Ti3TaPt2Al6 in Imm2, no. 44, point defect V_Al⁰ (site 2 of 6), 24-atom cell / PBEsol (remark: doubtful: the average over energy may be far from the value at the Fermi level itself, and can even change the other way) / density of states within about 0.4 eV of the Fermi level 0.711 states/eV per atom
LiZrMn2Se6 in P-3m1, no. 164, point defect V_Se⁰ (next to 3 Mn), 30-atom cell / LDA / density of states within about 0.4 eV of the Fermi level 0.528 states/eV per atom / spin polarisation near the Fermi level 11.75 % / net spin moment of the cell 22.15 μB / largest spin moment on one atom 3.825 μB
Ta3Mo2 in I4/mmm, no. 139, point defect V_Mo⁰, 25-atom cell / HSE06 / density of states within about 0.4 eV of the Fermi level 0.773 states/eV per atom
Y4SiSe3 in I4/mmm, no. 139 / HSE06 / density of states within about 0.4 eV of the Fermi level 0.293 states/eV per atom
TiIrAl3 in Pm-3m / BLYP / density of states within about 0.4 eV of the Fermi level 0.844 states/eV per atom / spin polarisation near the Fermi level 25.03 % / largest spin moment on one atom 0.545 μB
Mg3RuZn8 in P3m1, no. 156 / r2SCAN / density of states within about 0.4 eV of the Fermi level 0.235 states/eV per atom
Zr8C4O in P-4m2, no. 115, point defect Zr_i⁰, 26-atom cell / r2SCAN+rVV10 / density of states within about 0.4 eV of the Fermi level 0.525 states/eV per atom
Ta4CoP in P4/mcc, no. 124 / BEEF-vdW / density of states within about 0.4 eV of the Fermi level 0.734 states/eV per atom
Co4NiSi5 in P4/m, Cu substituting for Ni, 1 in 4 / r2SCAN (remark: doubtful: the cells may differ in a second way, such as a distortion that only some of them made, so their differences needn't come from the stated change) / density of states within about 0.4 eV of the Fermi level 0.428 states/eV per atom / spin polarisation near the Fermi level -15.53 % / net spin moment of the cell 6.374 μB / largest spin moment on one atom 0.470 μB
ZrNi4Ga in F-43m, no. 216 / optB88-vdW / density of states within about 0.4 eV of the Fermi level 0.824 states/eV per atom
Pu2TaRh9 in P-3m1, no. 164 / PBEsol / density of states within about 0.4 eV of the Fermi level 2.635 states/eV per atom
FeGe2 (iron digermanide) in I4/mcm, no. 140, point defect Hf_Fe, 1 in 8 / r2SCAN / density of states within about 0.4 eV of the Fermi level 0.383 states/eV per atom / spin polarisation near the Fermi level -8.79 % / largest spin moment on one atom 2.256 μB
NbCuAl2 in P4/mmm, no. 123, point defect N_i⁰, 32-atom cell / r2SCAN / density of states within about 0.4 eV of the Fermi level 0.283 states/eV per atom
Hf2ZrCr2N5 in R-3m, no. 166 / r2SCAN / density of states within about 0.4 eV of the Fermi level 0.256 states/eV per atom / spin polarisation near the Fermi level -14.43 % / largest spin moment on one atom 2.599 μB
ScFe3 in R-3m, no. 166, point defect V_Fe⁰ (site 3 of 3), 36-atom cell / r2SCAN / density of states within about 0.4 eV of the Fermi level 0.733 states/eV per atom / spin polarisation near the Fermi level -53.77 % / net spin moment of the cell 55.1 μB / largest spin moment on one atom 2.781 μB
Sc2Cu3Ga in R-3m, no. 166, point defect Li_Ga, 1 in 4 / PBEsol / density of states within about 0.4 eV of the Fermi level 0.830 states/eV per atom
YAu8Al2 in C2/m, no. 12, point defect La_Y, 1 in 4 / N12 / density of states within about 0.4 eV of the Fermi level 0.309 states/eV per atom
Sr2RuZnO6 in C2/m, Na substituting for Sr, 1 in 8 / r2SCAN (remark: doubtful: two programs disagree under PBEsol) / density of states within about 0.4 eV of the Fermi level 0.332 states/eV per atom / spin polarisation near the Fermi level 95.50 % / net spin moment of the cell 7 μB
Ta3AlC in Cmcm, Hf substituting for Ta (15-fold site), 5.56% Hf / r2SCAN / density of states within about 0.4 eV of the Fermi level 0.367 states/eV per atom
Cr3C2 in Cmcm, Fe substituting for Cr (site 2 of 2), 1 in 18 / r2SCAN / density of states within about 0.4 eV of the Fermi level 0.765 states/eV per atom
La3Al2 in P4/mbm, no. 127, point defect Ga_Al, 25% Ga / LDA / density of states within about 0.4 eV of the Fermi level 1.327 states/eV per atom
In3Au4Sb3Bi2 in Cm, neutral Sb-on-In antisite (site 1 of 3), 36-atom cell / HSE06 / density of states within about 0.4 eV of the Fermi level 0.329 states/eV per atom
L12 CrNi3 in Pm-3m, neutral O interstitial, 32-atom cell / r2SCAN / density of states within about 0.4 eV of the Fermi level 1.113 states/eV per atom / spin polarisation near the Fermi level 53.84 % / net spin moment of the cell 22.55 μB / largest spin moment on one atom 2.752 μB
Ti2MoAl in P4/mmm, neutral Mo vacancy, 32-atom cell / PBEsol / density of states within about 0.4 eV of the Fermi level 0.771 states/eV per atom
Pt5Al in C2/m, no. 12 / HSE06 / density of states within about 0.4 eV of the Fermi level 0.586 states/eV per atom
AlB2-type magnesium diboride, point defect Bi_Mg, 1 in 8 / r2SCAN / density of states within about 0.4 eV of the Fermi level 0.201 states/eV per atom
MgSc2In in P4/mmm, no. 123 / r2SCAN / density of states within about 0.4 eV of the Fermi level 0.788 states/eV per atom
CrTiTaC3 in Cm, Mn substituting for Cr (site 2 of 2), 1 in 4 / PBEsol (remark: doubtful: the cells may differ in a second way, such as a distortion that only some of them made, so their differences needn't come from the stated change) / density of states within about 0.4 eV of the Fermi level 0.313 states/eV per atom / spin polarisation near the Fermi level 4.82 % / net spin moment of the cell 3.209 μB / largest spin moment on one atom 1.986 μB
tetragonal YC2 in I4/mmm, Mo substituting for Y, 1 in 16 / r2SCAN / density of states within about 0.4 eV of the Fermi level 0.243 states/eV per atom
Zr5Ge3O in P63/mcm, no. 193, point defect V_Zr⁰ (17-fold site), 36-atom cell / r2SCAN+D3(BJ)-ATM / density of states within about 0.4 eV of the Fermi level 0.399 states/eV per atom
Nb5WC3N3 in P3m1 / mBEEF / density of states within about 0.4 eV of the Fermi level 0.365 states/eV per atom
ScGe2 in C2/c, Zr substituting for Sc, 1 in 10 / optB88-vdW / density of states within about 0.4 eV of the Fermi level 0.396 states/eV per atom